[HSE06] monoclinic BaCa8Sr4 [C2/m], (0 1 0) face, 8.5 Å film: work function = 2.62 eV
[HSE06] trigonal AsAuLa [P3m1], (11-20) face, 4.4 Å film: work function = 3.99 eV
[OFR2] orthorhombic Al5Co6Ga [Cmmm], (0 1 0) face, 18.0 Å film: work function = 4.86 eV
[r²SCAN] C5Hf3NbV, (010) film, about 9 Å thick (on the ordered crystal's own axes), with Ta for the outermost Nb: work function = 3.74 eV